formula  symmetry  functional  density [g/cm³]  cohesive energy [eV/atom]  states at Fermi level [per eV per atom]
cobalt phosphide Co6P  P4/mmm  r²SCAN  8.20  4.57  0.933